When Hf2Pd3P3 (Pnma) is calculated with GGA-PBEsol, the density ρ is 10.13 g cm⁻³, the energy relative to the most stable decomposition products is 71 meV atom⁻¹ and the D(E_F) is 0.40 per eV per atom. When Sc5MgIn3 (P63/mcm) is calculated with GGA-PBEsol, the density ρ is 4.96 g cm⁻³, the energy relative to the most stable decomposition products is -17 meV atom⁻¹ and the D(E_F) is 0.99 per eV per atom. We ran r²SCAN on Ni3TeO6 (R3) and found that its density ρ is 6.42 g cm⁻³, its energy relative to the most stable decomposition products is -35 meV atom⁻¹ and its atomisation energy per atom is 4.50 eV atom⁻¹. We ran r²SCAN on LiSc2Os (Fm-3m) and found that its density ρ is 6.91 g cm⁻³, its energy relative to the most stable decomposition products is 5 meV atom⁻¹, its atomisation energy per atom is 4.74 eV atom⁻¹ and its D(E_F) is 0.72 per eV per atom. We ran r²SCAN on AlTa3N4 (Pm-3m) and found that its density ρ is 12.57 g cm⁻³, its energy relative to the most stable decomposition products is 570 meV atom⁻¹, its atomisation energy per atom is 6.68 eV atom⁻¹ and its D(E_F) is 0.44 per eV per atom. We ran r²SCAN+rVV10 on Ca3PbS4 (Pmmm) and found that its density ρ is 3.97 g cm⁻³, its energy relative to the most stable decomposition products is 18 meV atom⁻¹ and its atomisation energy per atom is 4.76 eV atom⁻¹. When 1T-MoS2 is calculated with vdW-DF3-opt2, the density ρ is 5.08 g cm⁻³, the energy relative to the most stable decomposition products is 269 meV atom⁻¹ and the D(E_F) is 0.44 per eV per atom. When MoS2 (molybdenite, P63/mmc) is measured, the density is 4.9982 g/cm³ (299 K, X-ray diffraction). When Bi2Ga2Te5 (P-3m1) is calculated with r²SCAN+rVV10, the density ρ is 7.24 g cm⁻³, the energy relative to the most stable decomposition products is 134 meV atom⁻¹, the atomisation energy per atom is 2.81 eV atom⁻¹ and the D(E_F) is 0.36 per eV per atom. When OsAs4 (C2/m) is calculated with r²SCAN, the density ρ is 8.28 g cm⁻³, the energy relative to the most stable decomposition products is 43 meV atom⁻¹ and the atomisation energy per atom is 4.05 eV atom⁻¹. We ran r²SCAN+U on perovskite RbUO3 and found that its density ρ is 7.57 g cm⁻³ and its energy relative to the most stable decomposition products is -58 meV atom⁻¹. When Ag2Al2Te3Se (C2) is calculated with r²SCAN+rVV10, the density ρ is 5.29 g cm⁻³, the energy relative to the most stable decomposition products is 15 meV atom⁻¹ and the atomisation energy per atom is 3.46 eV atom⁻¹. When Sc2FeC2 (C2/m) is calculated with r²SCAN, the density ρ is 4.21 g cm⁻³, the energy relative to the most stable decomposition products is 34 meV atom⁻¹, the atomisation energy per atom is 6.04 eV atom⁻¹ and the D(E_F) is 0.35 per eV per atom. We ran r²SCAN on Y2NiGaSi5 (Amm2) and found that its density ρ is 4.59 g cm⁻³, its energy relative to the most stable decomposition products is 136 meV atom⁻¹, its atomisation energy per atom is 4.84 eV atom⁻¹ and its D(E_F) is 0.37 per eV per atom. When Nb3AuZn (P213) is calculated with r²SCAN, the density ρ is 10.62 g cm⁻³, the energy relative to the most stable decomposition products is 50 meV atom⁻¹, the atomisation energy per atom is 4.94 eV atom⁻¹ and the D(E_F) is 0.73 per eV per atom. We ran r²SCAN on La3Au3Bi4 (I-43d) and found that its density ρ is 10.90 g cm⁻³, its energy relative to the most stable decomposition products is -71 meV atom⁻¹ and its atomisation energy per atom is 4.05 eV atom⁻¹. When Ti2VMo2 (I4/mmm) is calculated with r²SCAN, the density ρ is 7.20 g cm⁻³, the energy relative to the most stable decomposition products is 74 meV atom⁻¹, the atomisation energy per atom is 5.08 eV atom⁻¹ and the D(E_F) is 1.14 per eV per atom. We ran rev-vdW-DF2 on ZrSeS (P-3m1) and found that its density ρ is 4.71 g cm⁻³ and its energy relative to the most stable decomposition products is 5 meV atom⁻¹. When Sr4Bi2O (I4mm) is calculated with r²SCAN, the density ρ is 5.85 g cm⁻³, the energy relative to the most stable decomposition products is -66 meV atom⁻¹ and the atomisation energy per atom is 3.80 eV atom⁻¹. When GaAlO3 (R32) is calculated with r²SCAN, the density ρ is 5.30 g cm⁻³, the energy relative to the most stable decomposition products is 20 meV atom⁻¹ and the atomisation energy per atom is 5.67 eV atom⁻¹. We ran r²SCAN on antiperovskite Nd3PbN and found that its density ρ is 8.57 g cm⁻³, its energy relative to the most stable decomposition products is -13 meV atom⁻¹ and its D(E_F) is 0.59 per eV per atom. We ran r²SCAN on DyAgTe2 (P-421m) and found that its density ρ is 7.35 g cm⁻³ and its energy relative to the most stable decomposition products is 3 meV atom⁻¹. Experimentally, it has a density of 7.5 g/cm³ (tetragonal, AgGdTe2 type, X-ray). When C4H7AsO2S2 (Fdd2) is calculated with r²SCAN+rVV10, the density ρ is 2.25 g cm⁻³, the energy relative to the most stable decomposition products is 159 meV atom⁻¹ and the atomisation energy per atom is 4.21 eV atom⁻¹. When Nb6PdPt (Pm-3) is calculated with r²SCAN, the density ρ is 10.29 g cm⁻³, the energy relative to the most stable decomposition products is 23 meV atom⁻¹, the atomisation energy per atom is 6.34 eV atom⁻¹ and the D(E_F) is 1.08 per eV per atom. We ran r²SCAN on TbCu4Ga (Cmmm) and found that its density ρ is 8.92 g cm⁻³, its energy relative to the most stable decomposition products is -9 meV atom⁻¹ and its D(E_F) is 0.43 per eV per atom.